We ran r²SCAN+D3(BJ) on the (010) facet of BaZnO2 [Pna21] (7.3 Å film) and found that its surface energy γ is 0.7 J/m².
We ran r2SCAN on MnTe4 [P4/mcc] (remark: not the ground state; doubtful: it relaxed to a cell whose proportions differ from the given one's by over 8%) and found that its density of states within about 0.4 eV of the Fermi energy is 0.534 states/eV per atom, its spin polarisation in the vicinity of the Fermi level is 51.37 %, its single-crystal elastic constant C11 is 53.94 GPa, its single-crystal elastic constant C12 is 20.04 GPa, its single-crystal elastic constant C13 is 14.36 GPa and its single-crystal elastic constant C33 is 33.72 GPa.